NbRuPtCu in Pmmm by r2SCAN -> 4d orbital population per Nb atom (occupied states) 4.1, occupied Nb 4d band center relative to the Fermi level -3.71 eV, 4d orbital population per Ru atom (occupied states) 7.4, occupied Ru 4d band center relative to the Fermi level -2.82 eV, 5d orbital population per Pt atom (occupied states) 8.9, occupied Pt 5d band center relative to the Fermi level -4.27 eV